Calculated properties

[HSE06] (0 0 1) cubic CoAsTe surface (P213), 8.9 Å thick: computed lowest direct bandgap = 1.037 eV